- OsAl (Pm-3m), Ta migration by the vacancy mechanism, on Al's site, paired with a vacancy of Al: RPBE on r2SCAN geometries (remark: the same calculation in r2SCAN missed its lab check) Ea for diffusion at constant cv 4.66 eV
- bare Ru(0001) surface, band of the antisymmetric Ru-C stretch of C bonded to two C and four Ru (mixed with the antisymmetric Ru-C stretch of CH bonded to two C and two Ru; one mode per cell) at the reacting site after the step RuCp2 → C10H9Ru* + H* (RuCp2 dissociates at a C-H bond of a ring), 1.0 nm² surface cell: r2SCAN+rVV10 (remark: the product may have lower forms) average length of the bonds undergoing the stretching vibration 2.214 Å, Cartesian interatomic force constant along the bond 5.2 eV/Å², fraction of the band's vibrational character from the assigned motion 33 %
- H loss from SiH3CH3* to give SiH2CH3* and H* on the Si-terminated (110) facet of Mo3Si already carrying 17.7 Si adatoms per nm², supercell area of 1.35 nm²: RPBE//rev-vdW-DF2 (remark: not checked against measurements; the surface itself rearranges; the layer rearranges into a lower form than its reference; the search may have missed a lower arrangement of the layer) energy change of the surface reaction, each species adsorbed on its own -0.63 eV
- subsurface S interstitial in CoSi2(110) (Co/Si termination), 1.2 S nm⁻², minimum-energy subsurface site no deeper than 2.15 Å: BEEF-vdW on rescaled rev-vdW-DF2 geometries (remark: the same calculation in rev-vdW-DF2 missed its lab check on pure metals; metastable, as a structure with a displaced host atom lies over 1 eV lower) ΔE_abs of S vs. gas-phase H2S − H2 (negative = exothermic) 3.04 eV, energy referenced to sulfur adsorbed on the surface 4.20 eV
- Ti(CH3)2Cp2 adsorbed on Si-terminated C54-TiSi2(111) precovered with 8.8 Cl per nm², 1.82 nm² cell: rev-vdW-DF2 (remark: the surface itself rearranges; the layer rearranges into a lower form than its reference; may include a further rebuilding of the surface) Bader charge on the adsorbate (net) 0.15 e, work function change upon adsorption, ΔΦ -1.51 eV, top harmonic vibrational frequency of the adsorbed species 3164 1/cm
- zero-bias junction of FE Hf0.5Zr0.5O2(001) (Pca2_1) with Ti-terminated TiN(111) on both sides, 8 cation planes thick, ordered alloy, rock-salt TiN strained to fit the film, abrupt single-domain model, polarization counted from cubic fluorite, with Hf in place of all the outermost cations at its top interface, polarized toward the top interface: RPBE on r2SCAN+rVV10 geometries (remark: not checked against measurements; the reference film became distorted at an interface) n-type Schottky barrier shift at the top interface with respect to the stoichiometric case 0.57 eV
- aluminium nitride, substitutional Y impurity at the Al site neighboring a substitutional B impurity at the Al site, charge -1, spin 1/2, about Cs symmetry, nucleus: Al with 4 N at 1.85 to 1.90 Å, 4.6 Å from the atom with the most spin: HSE06 (remark: rough, as it's sensitive to the k-mesh; the isotropic part lacks core polarization) ²⁷Al Fermi contact coupling A_iso 12.2 MHz, axial part b of the aluminum-27 hyperfine interaction (A∥ = A_iso + 2b) 0.84 MHz
- monoclinic hafnium dioxide, substitutional Nb impurity at the Hf site neighboring a substitutional Al impurity at the Hf site, charge +1, spin 1/2, about C1 symmetry, nucleus: Hf with 7 O at 2.03 to 2.28 Å, 2.28 Å from the atom with the most spin: r2SCAN on HSE06 geometries (remark: a lower, rearranged state exists) N↑ − N↓ in the atom's Voronoi cell -0.012 electrons